Calculated properties

Crystal	System	Method	Remark	Desorption energy of the gaseous product [eV]
chlorinated (-111) facet of m-HfO2 carrying 9.2 Cl per square nanometre	ligand transfer Cl* + HCOOH → HCOO* + HCl, which hands HCOO to a top Hf atom (originally bonded to 4 O and 3 Cl), periodic surface cell, 1.31 nm² in area	RPBE//r2SCAN+rVV10	not checked against measurements; a far lower form of the product probably exists; includes a rearrangement after desorption; includes the strain of a crowded layer; the product has a lower form	-0.11
adsorbate-free GaAs(110)	etch step *Ga + *AsH2 + HF(g) → *Ga-F + AsH3(g) (HF turning AsH2 into AsH3; once the site has reacted with 2 HF), simulation box with 1.35 nm² in-plane area	HSE06-D3(BJ)//r2SCAN+rVV10	not checked against measurements; a better way to the gas may need less	1.24
α-quartz SiO2(0001) with 9.7 F per nm²	etch step (*O)SiF3 + *Si-F → *O-*Si + SiF4(g) (SiF4 leaving, with a neighbour's F; once the site has reacted with 1 HF), 1.44 nm² cell	HSE06-D3(BJ)//r2SCAN+rVV10 with a ωB97M-V cluster correction	r2SCAN+rVV10 missed its lab check on desorption; a better way to the gas may need less	0.37